Calculated properties

Crystal, Space group, System, Theory, Result
Ti2Mo2Rh(110), I4/mmm, 6.6 Å film, PBEsol, DOS near EF (about ±0.2 eV) 1.180 states/eV per atom
V4ZnAlC2, P-6m2, -, HSE06, DOS near EF (about ±0.2 eV) 0.452 states/eV per atom
La3Cu2Sn2(100), Immm, 10.9 Å film, r²SCAN+D3(BJ)-ATM, DOS near EF (about ±0.2 eV) 0.797 states/eV per atom; spin polarization near the Fermi level 31.64 %; largest single-site spin moment (m_max) 0.348 μB
Ba2Au6AgZn, C2/m, -, PBEsol, DOS near EF (about ±0.2 eV) 0.363 states/eV per atom